{"compound": "amorphous Si3N4 with surface densities of 4.3 NH2 and 4.3 NH per nm²", "system": "MoCl5 adsorbed, cell footprint 1.16 nm²", "method": "transition-state theory on HSE06-D3(BJ)//r²SCAN+rVV10", "remark": "not checked against measurements; includes a surface proton's move; one patch of a glass that a learned potential made; the slab has a lower form", "Arrhenius activation energy E_a,des for desorption of the intact molecule, T = 250 °C [eV]": 2.70, "log10(k_des/s⁻¹) for molecular desorption at 150 °C": -13.7, "log10(k_des/s⁻¹) for molecular desorption at 250 °C": -7.5, "log10(k_des/s⁻¹) for molecular desorption at 350 °C": -3.4, "log10(k_des/s⁻¹) for molecular desorption at 450 °C": -0.4}
{"compound": "bare Ru(0001)", "system": "bis(ethylcyclopentadienyl)ruthenium adsorbed on a full inhibitor layer of chlorotrimethylsilane (bound by SiMe3Cl → SiC3H8Cl* + ½ H2; 1.9 per nm²), 1.57 nm² cell", "method": "transition-state theory on rev-vdW-DF2//r²SCAN+rVV10", "remark": "not checked against measurements; with estimated vibrations", "Arrhenius activation energy E_a,des for desorption of the intact molecule, T = 250 °C [eV]": 1.15, "log10(k_des/s⁻¹) for molecular desorption at 150 °C": 4.8, "log10(k_des/s⁻¹) for molecular desorption at 250 °C": 7.5, "log10(k_des/s⁻¹) for molecular desorption at 350 °C": 9.2}
{"compound": "amorphous Al2O3 film surface with an areal OH density of 7.2/nm²", "system": "MoF6 adsorbed on a full inhibitor layer of (dimethylamino)trimethylsilane (bound by SiMe3(NMe2) + H* → SiC3H9* + C2H7N; 2.7 per nm²), cell footprint 1.11 nm²", "method": "transition-state theory on r²SCAN+rVV10", "remark": "not checked against measurements; one patch of a glass that a learned potential made; the slab has a lower form; with estimated vibrations", "Arrhenius activation energy E_a,des for desorption of the intact molecule, T = 400 °C [eV]": 0.39, "log10 of the pre-exponential factor for molecular desorption in s⁻¹ at 400 °C": 15.3, "log10(k_des/s⁻¹) for molecular desorption at 250 °C": 11.5, "log10(k_des/s⁻¹) for molecular desorption at 400 °C": 12.4, "log10(k_des/s⁻¹) for molecular desorption at 550 °C": 12.9}
{"compound": "amorphous SiO2 with 4.1 OH per nm²", "system": "bis(cyclopentadienyl)ruthenium adsorbed on a full inhibitor layer of acetic acid (bound by AcOH + OH* → C2H3O2* + H2O; 3.4 per nm²), less one molecule per cell,, 1.45 nm² cell", "method": "transition-state theory on optB88-vdW//r²SCAN+rVV10", "remark": "not checked against measurements; one patch of a glass that a learned potential made; the slab has a lower form; with estimated vibrations", "Arrhenius activation energy E_a,des for desorption of the intact molecule, T = 250 °C [eV]": 0.71, "log10(k_des/s⁻¹) for molecular desorption at 150 °C": 7.8, "log10(k_des/s⁻¹) for molecular desorption at 250 °C": 9.4, "log10(k_des/s⁻¹) for molecular desorption at 350 °C": 10.5}
{"compound": "H/O/TiN(111) with a full O layer on the next-layer N sites and an H:O ratio of 1:3, H sitting on O", "system": "bis(cyclopentadienyl)ruthenium adsorbed, cell footprint 0.93 nm²", "method": "transition-state theory on r²SCAN+rVV10", "remark": "not checked against measurements", "Arrhenius activation energy E_a,des for desorption of the intact molecule, T = 250 °C [eV]": 0.84, "log10 of the pre-exponential factor for molecular desorption in s⁻¹ at 250 °C": 16.6, "log10(k_des/s⁻¹) for molecular desorption at 150 °C": 6.6, "log10(k_des/s⁻¹) for molecular desorption at 250 °C": 8.5, "log10(k_des/s⁻¹) for molecular desorption at 350 °C": 9.8, "log10(k_des/s⁻¹) for molecular desorption at 450 °C": 10.7}
{"compound": "clean W(110)", "system": "MoOCl4 adsorbed on a full inhibitor layer of butanal (bound by butanal → C4H7O* + ½ H2; 4.0 per nm²), cell footprint 1.48 nm²", "method": "transition-state theory on rev-vdW-DF2//r²SCAN+rVV10", "remark": "not checked against measurements; it binds more strongly between the inhibitors; rates may be too high at low temperature; the adsorbed precursor is ionized, so this holds only at about one per cell; with estimated vibrations", "Arrhenius activation energy E_a,des for desorption of the intact molecule, T = 400 °C [eV]": 0.92, "log10(k_des/s⁻¹) for molecular desorption at 250 °C": 7.7, "log10(k_des/s⁻¹) for molecular desorption at 400 °C": 9.7, "log10(k_des/s⁻¹) for molecular desorption at 550 °C": 10.9}
{"compound": "amorphous HfO2 film surface with an areal OH density of 6.7/nm²", "system": "H2 adsorbed on a full inhibitor layer of (dimethylamino)trimethylsilane (bound by SiMe3(NMe2) + H* → SiC3H9* + C2H7N; 2.5 per nm²), cell footprint 1.19 nm²", "method": "transition-state theory on rev-vdW-DF2//r²SCAN+rVV10", "remark": "r2SCAN+rVV10 missed its lab check on layers' densities and losses; one patch of a glass that a learned potential made", "Arrhenius activation energy E_a,des for desorption of the intact molecule, T = 250 °C [eV]": 0.03, "log10(k_des/s⁻¹) for molecular desorption at 150 °C": 12.9, "log10(k_des/s⁻¹) for molecular desorption at 250 °C": 13.0, "log10(k_des/s⁻¹) for molecular desorption at 350 °C": 13.0, "log10(k_des/s⁻¹) for molecular desorption at 450 °C": 13.0}
{"compound": "bare Cu(111)", "system": "RuO4 adsorbed on a full inhibitor layer of iodoethane (bound by EtI → C2H5* + I*; 2.7 per nm²), 1.48 nm² cell", "method": "transition-state theory on rev-vdW-DF2//r²SCAN+rVV10", "remark": "not checked against measurements; with estimated vibrations", "Arrhenius activation energy E_a,des for desorption of the intact molecule, T = 250 °C [eV]": 2.16, "log10(k_des/s⁻¹) for molecular desorption at 150 °C": -8.8, "log10(k_des/s⁻¹) for molecular desorption at 250 °C": -3.8, "log10(k_des/s⁻¹) for molecular desorption at 350 °C": -0.5}
{"compound": "bare Mo(110)", "system": "MoO2Cl2 adsorbed on a full inhibitor layer of butylamine (bound by BuNH2 → C4H10N* + ½ H2; 5.9 per nm²), 1.54 nm² cell", "method": "transition-state theory on rev-vdW-DF2//r²SCAN+rVV10", "remark": "not checked against measurements; it binds more strongly between the inhibitors; the adsorbed precursor is ionized, so this holds only at about one per cell; with estimated vibrations", "Arrhenius activation energy E_a,des for desorption of the intact molecule, T = 400 °C [eV]": 0.48, "log10(k_des/s⁻¹) for molecular desorption at 250 °C": 11.8, "log10(k_des/s⁻¹) for molecular desorption at 400 °C": 12.8}
{"compound": "hydroxylated monoclinic ZrO2(-111), with 4.5 bridging OH per nm²", "system": "tricarbonyl(trimethylenemethane)ruthenium adsorbed on a full inhibitor layer of 3-hexyne (bound by hexyne + H* → C6H11*; 3.0 per nm²), less one molecule per cell,, 1.33 nm² cell", "method": "transition-state theory on r²SCAN+rVV10", "remark": "not checked against measurements; the reference layer relaxed to a lower form; with estimated vibrations", "Arrhenius activation energy E_a,des for desorption of the intact molecule, T = 250 °C [eV]": 0.64, "log10 of the pre-exponential factor for molecular desorption in s⁻¹ at 250 °C": 18.5, "log10(k_des/s⁻¹) for molecular desorption at 150 °C": 10.9, "log10(k_des/s⁻¹) for molecular desorption at 250 °C": 12.3}
{"compound": "amorphous TiO2 film surface with an areal OH density of 4.1/nm²", "system": "HfCl4 adsorbed on a full inhibitor layer of trimethoxy(propyl)silane (bound by Si(nPr)(OMe)3 + H* → SiC5H13O2* + CH4O; 2.0 per nm²), cell footprint 1.46 nm²", "method": "transition-state theory on ωB97M-V//r²SCAN+rVV10", "remark": "not checked against measurements; it binds more strongly between the inhibitors; one patch of a glass that a learned potential made; with estimated vibrations", "Arrhenius activation energy E_a,des for desorption of the intact molecule, T = 250 °C [eV]": 1.60, "log10(k_des/s⁻¹) for molecular desorption at 150 °C": -0.5, "log10(k_des/s⁻¹) for molecular desorption at 250 °C": 3.2, "log10(k_des/s⁻¹) for molecular desorption at 350 °C": 5.6}
{"compound": "amorphous Ta2O5 with 4.7 OH per nm²", "system": "pyridine adsorbed, 1.27 nm² cell", "method": "transition-state theory on optB88-vdW//r²SCAN+rVV10", "remark": "not checked against measurements; one patch of a glass that a learned potential made; the slab has a lower form", "Arrhenius activation energy E_a,des for desorption of the intact molecule, T = 250 °C [eV]": 1.39, "log10(k_des/s⁻¹) for molecular desorption at 150 °C": 0.5, "log10(k_des/s⁻¹) for molecular desorption at 250 °C": 3.7, "log10(k_des/s⁻¹) for molecular desorption at 350 °C": 5.8, "log10(k_des/s⁻¹) for molecular desorption at 450 °C": 7.3}
{"compound": "a-MoO3 with 4.1 OH/nm² (Mo native oxide model)", "system": "tricarbonyl(trimethylenemethane)ruthenium adsorbed on a full inhibitor layer of 3-hexyne (bound by hexyne + H* → C6H11*; 2.7 per nm²), less one molecule per cell,, cell footprint 1.46 nm²", "method": "transition-state theory on r²SCAN+rVV10", "remark": "not checked against measurements; one patch of a glass that a learned potential made; with estimated vibrations", "Arrhenius activation energy E_a,des for desorption of the intact molecule, T = 250 °C [eV]": 0.68, "log10 of the pre-exponential factor for molecular desorption in s⁻¹ at 250 °C": 17.6, "log10(k_des/s⁻¹) for molecular desorption at 150 °C": 9.4, "log10(k_des/s⁻¹) for molecular desorption at 250 °C": 11.0, "log10(k_des/s⁻¹) for molecular desorption at 350 °C": 12.0}